{"compound": "AuCs3F2", "space_group": "Pmc21", "method": "r2SCAN+rVV10", "E_form [eV/atom]": -2.00}